Calculated properties

Calculations on the band of the Ga-O stretch of O bonded to Ga and W (mixed with the W-O stretch of O bonded to Ga and W; one mode per cell) at the reacting site after the step O-H* + O-WF5* → (O)2WF4* + HF (earlier: WF6 binds at O-H and loses F as HF) on a-InGaZnO4 with 6.9 surface OH sites per nm² (in-plane cell area of 1.2 nm²) with r2SCAN+rVV10 (remark: not checked against measurements; one small patch, and a learned potential made the glass; the product may have lower forms) yield an infrared intensity I_⊥ (per cell, field perpendicular to the surface plane) of 11 km/mol.
With r2SCAN+rVV10, we obtain for the band of the bend of CH bonded to two C and three Mo (mixed with the bend of CH bonded to two C, Mo and Pt; the 3rd highest in wavenumber of 4 such; 2 modes per cell) at the reacting site after the step Pt(MeCp)Me3 → Pt(MeCp)Me2* + Me* on adsorbate-free Mo(110) (in-plane cell area of 1.1 nm²) (remark: not checked against measurements; other bonds also changed, which the equation doesn't show; the product may have lower forms) an infrared intensity I_⊥ (per cell, field perpendicular to the surface plane) of 0.1 km/mol.
With PBEsol, we obtain for the band of the bend of OH bonded to three Y (the lower in wavenumber of 2 such; one mode per cell) at the reacting site before the step O-H* + SiMe3(NMe2) → O-SiMe3* + HNMe2 on (111)-oriented bixbyite Y2O3 with a hydroxylated surface (bridging OH: 3.1 nm⁻²) (in-plane cell area of 1.9 nm²) (remark: not checked against measurements; rough, from few k-points) an infrared intensity per cell, sum of the two in-plane polarizations of 89 km/mol.
Calculations on the band of the antisymmetric Si-O stretch of O bonded to two Si (one mode per cell) at the reacting site before the step O-SiMe3* + SiH(NMe2)3 → O-SiH(NMe2)2* + SiMe3(NMe2) (earlier: SiMe3(NMe2) binds at O-H and loses NMe2 as HNMe2) on low-cristobalite SiO2(101) (single-silanol coverage: 4.9 nm⁻²) (in-plane cell area of 1.6 nm²) with rev-vdW-DF2 (remark: not checked against measurements) yield an infrared intensity I_⊥ (per cell, field perpendicular to the surface plane) of 300 km/mol.
With r2SCAN+rVV10, we obtain for the band of the C-H stretch of CH2 bonded to C and N (the lower in wavenumber of 2 such; one mode per cell) at the reacting site after the step Ge-H* + Hf(NEtMe)4 → Ge-NEtMe* + HfH(NEtMe)3 on Ge(100)-(2×1)-H phase with all dimers doubly occupied as H–Ge–Ge–H (in-plane cell area of 1.3 nm²) (remark: not checked against measurements; the product may have lower forms) an infrared intensity I_⊥ (per cell, field perpendicular to the surface plane) of 1.2 km/mol.
Calculations on the band of the antisymmetric Si-C stretch of CH3 bonded to Si (mixed with the rock of CH3 bonded to Si; 2 modes per cell) at the reacting site after the step N-H* + SiMe3Cl → N-SiMe3* + HCl on β-Si3N4(0001) (NH2: 6.0 nm⁻², NH: 6.0 nm⁻²) (in-plane cell area of 1.5 nm²) with r2SCAN+rVV10 (remark: not checked against measurements; the product may have lower forms; less sure, as it couples to atoms that were held) yield an infrared intensity I_⊥ (per cell, field perpendicular to the surface plane) of 1.2 km/mol.
With r2SCAN+rVV10, we obtain for the band of the scissor of AsH2 bonded to Ge (one mode per cell) at the reacting site after the step AsH3(g) → AsH2* + H* (at the two atoms of one dimer (bare Ge and bare Ge)) on clean Si(001)-2×1, with its top two layers of Ge (in-plane cell area of 2.4 nm²) (remark: not checked against measurements; the product may have lower forms) an infrared intensity I_⊥ (per cell, field perpendicular to the surface plane) of 0.3 km/mol.
Calculations on the band of the symmetric N-C stretch of CH3 bonded to N (one mode per cell) at the reacting site after the step SiMe3(NMe2) → SiMe3* + NMe2* on adsorbate-free GaAs(110) (in-plane cell area of 1.4 nm²) with PBEsol (remark: not checked against measurements; the product may have lower forms; rough, from few k-points) yield an infrared intensity per cell, sum of the two in-plane polarizations of 87 km/mol.
Calculations on the band of the Si-H stretch of SiH bonded to three Ru (one mode per cell) at the reacting site after the step SiH3* → SiH2* + H* (earlier: SiH4 dissociates at its bond to H) on bare Ru(0001) (1.0 nm² cell) with PBEsol (remark: not checked against measurements; other bonds also changed, which the equation doesn't show; the product may have lower forms) yield an infrared intensity I_⊥ (per cell, field perpendicular to the surface plane) of 32 km/mol.
With PBEsol, we obtain for the band of the Si-O stretch of O bonded to two Al and Si (mixed with the bend of OH bonded to two Al; skeletal bend at Si bonded to three C and O; one mode per cell) at the reacting site before the step O-SiMe3* + Al2Me6 → O-Al2Me5* + SiMe4 (earlier: SiMe3(NMe2) binds at O-H and loses NMe2 as HNMe2) on hydroxylated alpha-Al2O3 (0001) carrying 15.3 × 10¹⁴ bridging OH/cm² (in-plane cell area of 1.4 nm²) (remark: not checked against measurements) an infrared intensity I_⊥ (per cell, field perpendicular to the surface plane) of 91 km/mol.
With PBEsol, we obtain for the band of the O-H stretch of weakly hydrogen-bonded OH bonded to Al and Mo (one mode per cell) at the reacting site after the step O-H* + MoO2Cl2 → O-MoO2Cl* + HCl on AlN(10-10), with one OH on each top Al and one H on each top N (0.9 nm² cell) (remark: not checked against measurements; the product may have lower forms) an infrared intensity I_⊥ (per cell, field perpendicular to the surface plane) of 4.9 km/mol.
With PBEsol, we obtain for the band of the symmetric S-O stretch of O bonded to Hf and S (mixed with the skeletal bend at S bonded to C and three O; one mode per cell) at the reacting site after the step OH* + MeSO3H → O3SMe* + H2O on hydroxylated monoclinic HfO2(-111) with terminal and bridging OH densities of 2.3 and 2.3 nm⁻² respectively (in-plane cell area of 1.3 nm²) (remark: not checked against measurements; the product may have lower forms; rough, from few k-points) an infrared intensity per cell, sum of the two in-plane polarizations of 49 km/mol.
Calculations on the band of the rock of CH3 bonded to N (the 3rd highest in wavenumber of 3 such; one mode per cell) at the reacting site after the step SiMe3* → SiMe2* + Me* (earlier: SiMe3(NMe2) dissociates at its bond to NMe2) on adsorbate-free Ir(111) (in-plane cell area of 1.0 nm²) with PBEsol (remark: not checked against measurements; the product may have lower forms) yield an infrared intensity I_⊥ (per cell, field perpendicular to the surface plane) of 0.0 km/mol.
With rev-vdW-DF2, we obtain for the band of the symmetric C-H stretch of CH3 bonded to N (one mode per cell) at the reacting site after the step SiMe3(NMe2) → SiMe3* + NMe2* on adsorbate-free InP(110) (in-plane cell area of 1.5 nm²) (remark: not checked against measurements; the product may have lower forms) an infrared intensity I_⊥ (per cell, field perpendicular to the surface plane) of 0.7 km/mol.
Calculations on the band of the antisymmetric Cu-O stretch of O bonded to three Cu (2 modes per cell) at the reacting site after the step MoO2Cl2 → MoOCl2* + O* on adsorbate-free Cu(111) (in-plane cell area of 0.9 nm²) with PBEsol (remark: not checked against measurements; the product may have lower forms) yield an infrared intensity I_⊥ (per cell, field perpendicular to the surface plane) of 0.0 km/mol.
With rev-vdW-DF2, we obtain for the band of the skeletal bend at N bonded to two C and Hf (mixed with the antisymmetric Hf-N stretch of N bonded to two C and Hf; rock of CH3 bonded to N; one mode per cell) at the reacting site after the step O-H* + Hf(NMe2)4 → O-Hf(NMe2)3* + HNMe2 on MgO(111) bearing 13.1 bridging OH per nm² (in-plane cell area of 0.9 nm²) (remark: not checked against measurements; the product may have lower forms) an infrared intensity I_⊥ (per cell, field perpendicular to the surface plane) of 12 km/mol.